Crystal & Space group & Case & Functional & γ$_{surf}$ [J m-2] \\
\hline
triclinic Sr$_{16}$Si$_7$O$_{32}$N & P1, No. 1 & (100)-oriented surface & r²SCAN & 0.89 \\
monoclinic calcium gallium phosphide Ca$_3$Ga$_2$P$_4$ & C2/c, No. 15 & (001)-oriented surface & r²SCAN+rVV10 & 0.85 \\
GaHf6N3 & P21/m & (100) surface & LDA & 2.02 \\
trigonal Hf-Nb-Mn-Al compound Hf$_2$NbMn$_8$Al & P3m1, No. 156 & (11-20)-oriented surface & r²SCAN & 2.02 \\
SrCoO2 & Cmcm & (010) surface & r²SCAN & 0.85 \\
Li6 O6 Rb1 Ta1 (12-32) surface & R-3m & - & r²SCAN & 0.83 \\
monoclinic bismuth gold telluride BiAuTe & C2/m, No. 12 & (201)-oriented surface & r²SCAN+rVV10 & 0.31 \\
CdSnO3 & Pnma & (001) surface & r²SCAN & 1.37 \\